At the DFT-PBEsol level, Sn2Cu2LaBa [No. 164] shows an elastic constant C33 of 57.95 GPa, an elastic constant C44 of 25.43 GPa, a Drude plasma energy (mean over directions) of 2.708 eV, a Drude plasma energy (in the basal plane) of 2.987 eV, a Drude plasma energy (along c) of 2.037 eV and a resistivity times mean free path, ρλ (mean over directions) of 31.14 10⁻¹⁶ Ω m².
According to DFT-PBEsol, aluminum monoxycarbide [No. 166] (remark: without LO-TO splitting) has a highest zone-center phonon of 759 cm-1.
At the DFT-PBEsol level, Mg3SnTe4 [R-3m] (remark: without LO-TO splitting) shows a highest zone-center phonon of 264 cm-1.
At the DFT-PBEsol level, Al5Ir [No. 47] (biaxial ε∥ = +0.8%, (010) plane) shows a lowest optical phonon at the zone centre (negative if imaginary) of 110.0 cm⁻¹.